According to r2SCAN+rVV10, CsBr2Cl (No. 160) has a calculated EP at the smallest direct gap of 0.02 eV.
At the r2SCAN level, Ge2TeSe (P63mc) shows a calculated EP at the smallest direct gap of 0.85 eV.
According to r2SCAN+rVV10, Cs2GaBiH2 (No. 44) has a calculated EP at the smallest direct gap of 6.72 eV and a calculated energy of the absorption threshold above the fundamental gap of 0.15 eV.
At the r2SCAN level, GeAs2 (No. 26) shows a calculated EP at the smallest direct gap of 0.44 eV and a calculated energy of the absorption threshold above the fundamental gap of 0.24 eV.
At the r2SCAN level, KCa4Ta3S12 (I-42d) shows a calculated EP at the smallest direct gap of 0.42 eV.
At the r2SCAN+rVV10 level, Rb2Pd3S4 (No. 69) shows a calculated EP at the smallest direct gap of 0.33 eV.
At the r2SCAN+D4 level, Ge2AsS2 (No. 12) shows a calculated EP at the smallest direct gap of 0.00 eV.
At the r2SCAN level, Hg3SiF6 (No. 10) shows a calculated EP at the smallest direct gap of 4.39 eV.
At the r2SCAN+rVV10 level, Pb2SBr2 (No. 166) shows a calculated EP at the smallest direct gap of 0.56 eV and a calculated energy of the absorption threshold above the fundamental gap of 0.68 eV.
According to r2SCAN+rVV10, CsKAsP2 (No. 69) has a calculated EP at the smallest direct gap of 0.02 eV.
According to r2SCAN+rVV10, KAlH2F2 (No. 123) (gap: HSE06, wavelength: 589, thickness: 500) has a calculated EP at the smallest direct gap of 4.37 eV.
According to r2SCAN+rVV10, UO2Br2 (Cmmm) has a calculated EP at the smallest direct gap of 0.00 eV.
According to r2SCAN+rVV10, K2SiAs2 (No. 72) has a calculated EP at the smallest direct gap of 0.37 eV and a calculated energy of the absorption threshold above the fundamental gap of 0.46 eV.
According to r2SCAN+rVV10, CsMg2BiH2 (No. 164) has a calculated EP at the smallest direct gap of 12.20 eV and a calculated energy of the absorption threshold above the fundamental gap of 0.15 eV.
At the r2SCAN level, NaBaPdH3 (No. 194) shows a calculated EP at the smallest direct gap of 0.00 eV and a calculated energy of the absorption threshold above the fundamental gap of 0.51 eV.
At the r2SCAN level, CdCN2 (No. 166) (gap: HSE06, wavelength: 589, thickness: 500) shows a calculated EP at the smallest direct gap of 0.00 eV.
At the r2SCAN level, NbOBr2 (No. 5) shows a calculated EP at the smallest direct gap of 0.00 eV.
At the r2SCAN level, RbKWO4 (C2/m) (gap: HSE06, wavelength: 589, thickness: 500) shows a calculated EP at the smallest direct gap of 0.00 eV.
According to r2SCAN+rVV10, Na2CaTeBr2 (I4/mmm) has a calculated EP at the smallest direct gap of 4.69 eV.
At the r2SCAN+rVV10 level, Li4Mg2ON2 (No. 156) shows a calculated EP at the smallest direct gap of 0.60 eV.
According to r2SCAN+rVV10, YInP2 (No. 156) (gap: HSE06, wavelength: 589, thickness: 500) has a calculated EP at the smallest direct gap of 4.67 eV.
According to r2SCAN, Na3Hg6Sn4F23 (No. 8) has a calculated EP at the smallest direct gap of 1.56 eV.
At the r2SCAN+rVV10 level, Br2ClF (No. 11) shows a calculated EP at the smallest direct gap of 0.01 eV.
At the r2SCAN+rVV10 level, CaAuCl3 (No. 10) (gap: HSE06, wavelength: 589, thickness: 500) shows a calculated EP at the smallest direct gap of 0.18 eV.